Calculated properties

## BSi2P (space group I-42d), -1.2% uniaxial strain along [100]
PET-MAD-S 1.6+D3(BJ) (machine-learned potential) results
volume: 14.9 Å³/atom

## Zn4Se2STe (space group Pm)
Stillinger-Weber (force field) results
volume: 23.6 Å³/atom